Calculations on the gas-phase TS connecting the reactants CH3CH2SH and cyclo[CH2SiH2CH2SiH2] with the product CH3CH2SSiH2CH2SiH2CH3 (singlet path; second reactant: a molecular model of a carbosilane ring of two Si; surface modeled: a low-k organosilicate) with ωB97X-D3(BJ) yield a breaking hydrogen–sulfur bond distance of 1.77 Å, a H-S Mayer bond order (breaking bond) of 0.36, a breaking silicon–carbon bond distance of 2.15 Å, a Si-C Mayer bond order (breaking bond) of 0.56, a H···C separation in the nascent bond of 1.30 Å and a H–C Mayer bond order (forming bond) of 0.45.

With ωB97X-D3(BJ), we obtain for the gas-phase reaction CH3CH2SH + cyclo[OSiH2OSiH2OSiH2] → CH3CH2SSiH2OSiH2OSiH2OH (second reactant: a molecular model of a siloxane ring of three Si; surface modeled: silica) an internuclear separation of the reacting H–S bond in the first reactant of 1.34 Å, a Mayer bond order of the reacting H-S bond in the first reactant of 0.97, a Si–O interatomic distance for the bond undergoing reaction in the second reactant of 1.64 Å, a Mayer's bond order for the reacting silicon-oxygen bond in the second-listed reactant of 1.11 and a second reactant's Hirshfeld charge on the reaction-site silicon atom of 0.51 e.